Calculated properties

Formula  Symmetry  Theory  me* [mₑ]
tetragonal Au2CdSiO4  No. 82  HSE06 with spin-orbit coupling where it matters, over all directions  0.55